Crystal & Symmetry & System & Method & Remark & Result \\
\hline
N7Sc4Y3 & No. 166 & Zr substituting for Y (site 1 of 2), 1 in 9 & AM05 & doubtful: it includes the strain energy of another functional's geometry & substitution energy -1.0 eV \\
Hf3S3Se7Sn2 & No. 156 & neutral missing S atom (site 2 of 3), 45-atom cell, from the pure elements & SevenNet-0+D3(BJ) (machine-learned potential) & - & formation energy 3.7 eV \\
TaPd2 & Immm & In substituting for Ta, 1 in 9 & HSE06 & - & density of states within about 0.4 eV of the Fermi level 0.433 states/eV per atom \\
Sr3In8Sn3 & C2/m & neutral In vacancy (5-fold site), 28-atom cell, from the pure elements & GGA-PBEsol & - & formation energy 0.3 eV \\
MgCdZn6O8 & Pm & - & HSE06 & - & theoretical widest gap near the Fermi level 2.436 eV; theoretical gap between filled and empty levels 2.436 eV \\
CFe2V & No. 33 & - & SevenNet-0 (machine-learned potential) & - & transverse speed of sound in a polycrystal 2.996 km/s; elastic Debye temperature 465.6 K \\
Co2La2Lu2Sn5 & No. 8 & - & r²SCAN & - & volume 24 Å³/atom \\
Ge2Sb4Se3Te5 & Cm & As substituting for Se (next to 3 Sb), 1 in 9 & HSE06 & - & theoretical widest gap near the Fermi level 0.232 eV; theoretical gap between filled and empty levels 0.000 eV \\
CaPd2Sn & P63/mmc & neutral Ca vacancy, 32-atom cell & r²SCAN & - & mean outward shift of the defect site's first shell of neighbours -0.082 Å; largest shift of a host atom 0.513 Å \\
BGaPSb & No. 8 & - & HISS & - & density of states within about 0.4 eV of the Fermi level 0.018 states/eV per atom \\
MoAl5 & C2/c & Y substituting for Mo, 1 in 6 & r2SCAN-L & - & density of states within about 0.4 eV of the Fermi level 0.272 states/eV per atom \\
Sc2TaNbO8 & I-4 & - & GW (G0W0 from r2SCAN) & - & theoretical band gap 5.1 eV \\
NiPtRh6 & No. 65 & - & r²SCAN & - & bulk modulus 266 GPa \\
SSc2 & No. 186 & Cl substituting for S, 1 in 8 & WC & doubtful: it includes the strain energy of another functional's geometry & substitution energy 1.2 eV \\
lacunar spinel GaNb4S8 & - & neutral missing S atom (4-fold site), 26-atom cell & GGA-PBEsol & - & largest shift of a host atom 0.621 Å \\
monoclinic europium diiodide & - & S substituting for I (4-fold site), 1 in 16 & HISS & - & theoretical widest gap near the Fermi level 3.494 eV; theoretical gap between filled and empty levels 0.325 eV; net spin moment of the cell 55 μB; largest spin moment on one atom 6.974 μB \\
CaRhNiSi2 & I-4m2 & neutral Rh-on-Si antisite, 25-atom cell & r²SCAN & - & mean outward shift of the defect site's first shell of neighbours 0.062 Å; largest shift of a host atom 0.079 Å \\
Al2Ga5InN8 & No. 21 & - & HSE06 & - & lattice constant a 9.054 Å; lattice constant b 9.051 Å; lattice constant c 4.521 Å \\
NaSeAsS & Cc & Mg substituting for Na, 1 in 8 & GGA-PBEsol & doubtful & theoretical widest gap near the Fermi level 0.437 eV \\
Ba2IrO4 & No. 139 & - & SevenNet-l3i5 (machine-learned potential) & - & volume 16 Å³/atom \\
Se2SnTa(11-20) slab & No. 187 & 8.5 Å film & r2SCAN+SOC & - & density of states within about 0.2 eV of the Fermi level 0.342 states/eV per atom \\
Mg2Pb2Se3Te & P1 & - & r²SCAN & - & hole mass (harmonic mean over directions) 0.377 m_e \\
SrAu3Si2 & P-1 & Ga substituting for Si (6-fold site), 1 in 8 & BLYP & doubtful: it includes the strain energy of another functional's geometry & substitution energy -0.4 eV \\
HfTaAg & P4/nmm & Zr substituting for Ta, 1 in 8 & GGA-PBEsol & - & substitution energy 0.2 eV \\
ZnMoO4 & P2/c & Re substituting for Zn, 1 in 4 & r2SCAN+D3(BJ) & - & net spin moment of the cell 1 μB \\
CrO6Sr2Ti & No. 225 & - & PBEsol+DMFT & - & largest lasting moment of a d shell in the paramagnet 1.888 μB; largest instantaneous moment of a d shell 2.297 μB \\
As2HfNi(001) slab & No. 62 & 6.5 Å film & LDA & - & work function 5.2 eV \\
In2AlGa3As4Sb2 & P1 & - & TASK & - & hole mass (harmonic mean over directions) 0.139 m_e \\
K4H3F & Pm-3m & neutral K vacancy (next to 2 F and 4 H), 32-atom cell & r²SCAN & - & mean outward shift of the defect site's first shell of neighbours 0.178 Å; largest shift of a host atom 0.227 Å \\
OS2Y2(001) slab & No. 14 & 13.4 Å film & r2SCAN+rVV10 & - & surface energy 1.1 J/m2 \\
HfSSe3Sn & No. 6 & freestanding sheet, 1 layer & rVV10 & - & formation energy -0.7 eV/atom \\
AuBaScSe3(010) slab & No. 11 & 4.1 Å film & HISS & - & theoretical smallest direct gap 2.905 eV \\